DFT results

Task: estimate the HSE06 on r²SCAN geometries result for an H atom (neighbours Ga at 1.73 Å (which has 2 O), Zn at 1.78 Å (4 O), Zn at 2.24 Å (4 O); nearest O at 2.66 and 2.67 Å) at an O vacancy holding one H (charge 0; as H on metal; the missing O was bonded to 1 Ga and 2 Zn; nearest metals Zn at 1.6 Å, Zn at 1.8 Å, Ga at 2.2 Å, Zn at 3.3 Å and Ga at 3.3 Å) in InGaZnO4 (amorphous, low density, 5.53 g/cm³) (remark: not checked against measurements; a learned potential made the glass; this form is never the stable one in HSE06).
Answer: isotropic ¹H hyperfine coupling 97 MHz, principal ¹H hyperfine value (smallest in size) 92.0 MHz, principal ¹H hyperfine value (middle in size) 93.0 MHz and principal ¹H hyperfine value (largest in size) 106 MHz